DFT results

compound	system	method	remark	result
reaction Ru(C6H6)(chd)* → Ru(cyclo[CCHCHCHCHCH])(chd)* + H* on Al-terminated RuAl(100) precovered with 16.1 H per nm²	1.61 nm² cell, chd: 1,3-cyclohexadiene	harmonic transition-state theory on r2SCAN+rVV10//rev-vdW-DF2	the same calculation in rev-vdW-DF2 missed its lab check on clean surfaces' barriers; the barrier may be too high, as the path starts above the reactants' lowest state; may be too fast, as any rise to the separated fragments isn't counted	log10 of the forward rate constant in s⁻¹ at 200 °C -6.2; log10 of the forward rate constant in s⁻¹ at 300 °C -2.8; log10 of the forward rate constant in s⁻¹ at 400 °C -0.4
ZrF₂* + H* → ZrF* + HF* at the Si-terminated (021) facet of ZrSi₂, Miller indices referred to axes c < a < b	-	harmonic transition-state theory on rev-vdW-DF2	this method missed its lab check on barriers; the saddle is only one stage's, and another may be higher; DFT didn't follow the whole path	common logarithm of the rate constant of the forward reaction in s⁻¹ per site, at 200 °C and unit coverages -8.7; common logarithm of the rate constant of the forward reaction in s⁻¹ per site, at 300 °C and unit coverages -4.6; common logarithm of the rate constant of the forward reaction in s⁻¹ per site, at 400 °C and unit coverages -1.8; log10 of the site-normalized backward rate constant in s⁻¹ at unit coverages, 300 °C 11.2
reaction MoO2(acac)2* → MoO2(acac)* + acac* on Mo(110) precovered with 4.6 H per nm²	1.75 nm² cell, acac: acetylacetonate	harmonic transition-state theory on r2SCAN+rVV10//rev-vdW-DF2	the same calculation in rev-vdW-DF2 missed its lab check on clean surfaces' barriers; an adsorbed state may be short-lived; the barrier may be too high, as the path starts above the reactants' lowest state; only an estimate, as no saddle converged; may be too fast, as any rise to the separated fragments isn't counted; further bonds break past the saddle	log10 of the forward rate constant in s⁻¹ at 200 °C 1.3; log10 of the forward rate constant in s⁻¹ at 300 °C 3.4; log10 of the forward rate constant in s⁻¹ at 400 °C 4.8
surface reaction SiH₃Cl_ad → SiH₂Cl_ad + H_ad on Si-terminated NiSi₂(111) in the presence of 15.6 coadsorbed Ni per nm²	surface cell area 1.15 nm²	harmonic transition-state theory on RPBE//rev-vdW-DF2	-	log10 of the forward rate constant in s⁻¹ at 200 °C 11.8; log10 of the forward rate constant in s⁻¹ at 300 °C 12.0; log10 of the forward rate constant in s⁻¹ at 400 °C 12.2; log10 of the site-normalized backward rate constant in s⁻¹ at unit coverages, 300 °C 11.5; log10 of the reactive sticking probability at 300 °C 0.0